1. an isolated pair of neutral Fe and La atoms, lowest electronic state found, relative to the separate atoms: scalar-relativistic ωB97M-V (remark: not checked against measurements) pair potential V(r) at r = 0.7 Å 662.1 eV, pair potential V(r) at r = 0.8 Å 390.3 eV, pair potential V(r) at r = 0.9 Å 228.3 eV, pair potential V(r) at r = 1 Å 133.9 eV, pair potential V(r) at r = 1.1 Å 78.92 eV, pair potential V(r) at r = 1.2 Å 46.37 eV
2. zinc oxide, (Cu_Zn + F_O) complex, charge +1, spin 1/2, about Cs symmetry, nucleus: Cu with 3 O at 1.87 to 1.90 Å, part of the defect and with the most spin: r²SCAN on HSE06 geometries (remark: not checked against measurements) ⁶³Cu NQCC (eQV_zz/h) 44.8 MHz
3. bare Cu(111) slab, H2O adsorbed on a full inhibitor layer of pivalic acid (bound by tBuCOOH → C5H9O2* + ½ H2; 3.4 per nm²), surface cell area 1.48 nm²: r²SCAN+rVV10 (remark: this method missed its lab check on layers' densities and losses) molecular ΔE_ads (negative for binding) -1.19 eV
4. AlMe3 adsorbed on Ge(100)-(2×1), with one OH and one H on each dimer, and every OH on the same side of the row, coverage 0.78 per nm², reacted: split into AlC2H7O (with OH from the surface, on O) and CH3 (on Ge), 1 Al-C bond opened: HSE06-D3//r²SCAN+rVV10 (remark: not checked against measurements; counts from the monomer, though the vapour can be largely dimers; other products may be lower) reactive chemisorption energy, gas-phase reference (negative = exothermic) -2.73 eV
5. self-trapped holes (a peroxide at charge +2) in amorphous In-Ga-Zn oxide (In:Ga:Zn = 4:1:1), on atoms within a few Å of an O site at the top of the valence band, originally bonded to Zn at 2.01 Å, Zn at 2.02 Å, In at 2.13 Å, In at 2.27 Å: DFT (r2SCAN) (remark: a learned potential made the glass; not checked against measurements, and a related check on crystals missed; a single hole may be bound too weakly; one site in one model; the holes would rather be in the valence band) trap depth Ec − Et (+1/0) 1.21 eV, trap level Et − Ev (+1/0) -0.15 eV
6. amorphous HfO2 with 6.7 OH per nm², reaction [C5H7O2]* + Hf(OtBu)4 → OtBu* + [C5H7O2]Hf(OtBu)3* (Hf(OtBu)4 = tetrakis(tert-butoxo)hafnium) at a full inhibitor layer of acetylacetone (enol) (bound by Hacac + OH* → C5H7O2* + H2O; 3.3 per nm²), less one molecule per cell,, 1.19 nm² cell: r²SCAN+rVV10 (remark: not checked against measurements; one patch of a glass that a learned potential made) reaction energy before product desorption, relative to the separated reactants 0.11 eV
7. hydroxylated α-Al2O3(0001) surface with 15.3 bridging OH groups per nm², Cl atom (in ClHSi; bonded to Si) of the adsorbed product of the step O-H* + O-SiHCl2* → (O)2SiHCl* + HCl (earlier: SiHCl3 binds at O-H and loses Cl as HCl), surface concentration Γ = 0.73 nm⁻²: PBEsol ΔSCF on r²SCAN+rVV10 geometries (remark: its lab check passed, but had no case like this; the product may have lower forms) Cl 2p3/2 core ionization energy (relative to the vacuum level of the surface with no adsorbate, calibrated using one experimental peak) 203.51 eV
8. M-phase (P21/c) Hf0.5Zr0.5O2 (011) film with 8 layers of metal ions and vacuum on both sides, layered Hf/Zr ordering, 5 adsorbed H2O per face, 38 Å² surface cell: LDA on r²SCAN+rVV10 geometries (remark: the same calculation in r2SCAN+rVV10 missed its lab check) γ_surf (mean of both faces, relative to the crystal and free H2O at 0 K) -1.5 J/m^2, adsorption energy per H2O relative to the bare film (negative if favorable) -1.511 eV